Calculations on GeIn2STe3 [R3m] with LDA yield a bulk elastic modulus of 44 GPa.
Calculations on InCu7O4 [C2/m] with PBE yield a bulk elastic modulus of 80 GPa.
Calculations on ordered Hf0.75Ti0.25N [Pm-3m] with r²SCAN yield a bulk elastic modulus of 290 GPa.
Calculations on AgSe [F-43m] with PET-MAD-S 1.6 (machine-learned potential) yield a bulk elastic modulus of 59 GPa.